When a Ru dopant on a Ga site in GaSb is calculated with DD-RSH-CAM, the distance between Ru and its nearest neighbor Sb in the +1 charge state is 2.53 Å, the off-center displacement of Ru (charge state +1) is 0.14 Å, the distance between Ru and its nearest neighbor Sb in the 0 charge state is 2.54 Å, the off-center displacement of Ru (charge state 0) is 0.03 Å, the distance between Ru and its nearest neighbor Sb in the -1 charge state is 2.50 Å and the off-center displacement of Ru (charge state -1) is 0.31 Å.